Q: What does PET-OMat-S (machine-learned potential) give for a neutral Se vacancy defect (next to 3 Cd and 1 Zn) in Cd₃SSe₄Zn₂ (#8) (relative to the pure elements, supercell of 30 atoms)?
A: The formation energy is 2.4 eV.

Task: estimate the HSE12+SOC result for CaCuGe₂Pt (#119).
Answer: density of states within about 0.2 eV of the Fermi level 0.344 states/eV per atom

Q: What does r2SCAN give for As substituting for Se in Sr2Fe3O3Se2 (Pbam) (1 in 8)?
A: The density of states within about 0.4 eV of the Fermi level is 0.230 states/eV per atom, the spin polarisation near the Fermi level is -75.36 %, the net spin moment of the cell is 48.99 μB and the largest spin moment on one atom is 3.550 μB.

Task: estimate the PBEsol+DMFT result for a Ti dopant on a Fe site in B20 iron monosilicide (substituted fraction x = 1/16).
Answer: largest lasting moment of a d shell in the paramagnet 0.355 μB and largest instantaneous moment of a d shell 1.614 μB

Task: estimate the HSE06 result for a Sn dopant on a Ge site (6-fold site) in Ge₄Rh₆Zr (#187) (Sn doping level: 8.33%).
Answer: density of states within about 0.4 eV of the Fermi level 0.303 states/eV per atom

Q: What does r2SCAN give for Ag₇Al (#123) (remark: doubtful)?
A: The density of states within about 0.4 eV of the Fermi level is 0.287 states/eV per atom.

Q: What does PBEsol give for a Si dopant on a Ge site in GeIr₂LaP (#67) (substituted fraction x = 1/6)?
A: The density of states within about 0.4 eV of the Fermi level is 0.524 states/eV per atom.

Task: estimate the HSE06 result for Ru₅W (#189) (remark: doubtful: it includes the strain energy of another functional's geometry).
Answer: formation energy 0.0 eV per atom

Task: estimate the PBEsol result for GaNi₆Zn₈ (#148).
Answer: lowest optical phonon at the zone centre (negative if imaginary) 46.27 cm⁻¹

Task: estimate the r2SCAN result for CLa₂NNi₄Sb₂ (#12).
Answer: volume 17 Å³ per atom

Q: What does r2SCAN give for a Pb dopant on a Mo site in A15 trimolybdenum silicide (substituted fraction x = 1/24)?
A: The lattice constant a is 4.926 Å, the mean distance from the doped site to its 14 nearest neighbours is 2.932 Å and the change in volume per atom is 2.220 %.

Q: What does r2SCAN give for a Cu dopant on a Ni site (next to 4 Mn and 8 Ni) in GaMnNi₆ (#123) (substituted fraction x = 1/24)?
A: The density of states within about 0.4 eV of the Fermi level is 0.626 states/eV per atom, the spin polarisation near the Fermi level is -33.52 %, the net spin moment of the cell is 25.48 μB and the largest spin moment on one atom is 3.634 μB.

Task: estimate the r2SCAN result for a Cu dopant on a Pd site (site 1 of 4) in Pd₇Pt₃ (#2) (substituted fraction x = 1/21).
Answer: lattice constant a 3.911 Å, lattice constant b 5.515 Å, lattice constant c 7.306 Å, mean distance from the doped site to its 12 nearest neighbours 2.731 Å and change in volume per atom -0.636 %

Task: estimate the HSE06 result for an In dopant on a Ga site in Au₂BaGaGe (#67) (substituted fraction x = 1/6).
Answer: substitution energy 0.0 eV

Task: estimate the HSE06 result for the (110) facet of disilicon carbide (Si₂C) (#141) (4.6 Å thick layer) (remark: doubtful: it includes the strain energy of another functional's geometry).
Answer: surface energy 2.4 J/m²

Q: What does LDA give for a Sb dopant on a Ta site (site 2 of 2) in NbS₈Ta₂W (#156) (substituted fraction x = 1/6)?
A: The density of states within about 0.4 eV of the Fermi level is 0.475 states/eV per atom.

Task: estimate the PBEsol result for an Ag dopant on a Mg site (site 1 of 2) in CdMgTe₂ (#160) (substituted fraction x = 1/8) (remark: doubtful).
Answer: net spin moment of the cell 0.455 μB and largest spin moment on one atom 0.055 μB

Q: What does r2SCAN give for Ag₂Co₅CuNi₄ (#8)?
A: The formation energy is 0.2 eV per atom.

Q: What does HISS give for a (110) film of SnTi₂V (thickness: approx. 12 Å, indexing: ordered cell) (remark: doubtful: a missing or small moment may come from starting with too little spin, or none)?
A: The work function is 4.6 eV.

Q: What does r2SCAN give for the (100) KLiTe₂Zn surface (#12) (18.0 Å thick layer)?
A: The surface energy is 0.3 J/m².

Q: What does r2SCAN+D3(BJ)-ATM give for the (110) AlBiTe₃ surface (#11) (11.1 Å thick layer)?
A: The electron affinity is 4.2 eV.

Q: What does HSE06 give for the (101) Al₃Ni₂Pd surface (#123) (11.1 Å thick layer)?
A: The computed band gap is 0.0 eV.

Task: estimate the PET-OMat-S (machine-learned potential) result for AgCu2AuSn2 (Cmcm) (remark: without LO-TO splitting).
Answer: highest zone-center phonon frequency 187 cm⁻¹

Task: estimate the PBEsol result for Al substituting for Ga in MnCoGa2 (I4/mmm) (1 in 16).
Answer: substitution energy -0.4 eV